According to r2SCAN, Sc<sub>2</sub>GeTe<sub>4</sub> [C2/m, monoclinic] has a computed direct band gap of 0.912 eV. According to GW (G0W0@HSE06), delafossite silver aluminate [R-3m, rhombohedral] (+0.75% biaxial strain in the (10-10) plane) has a computed direct band gap of 4.098 eV.